Calculated properties

Compound & Space group & Case & Functional & Result \\
\hline
LaLiOSe & P4/nmm & - & LDA & hole conductivity effective mass (directional harmonic mean) 0.601 mₑ \\
ordered AlP$_{0.4}$As$_{0.6}$ & I$\bar{4}$m2 & on the lattice of Ga5P2As3 & MGGAC & calculated direct gap E$_{g}$,dir 2.361 eV \\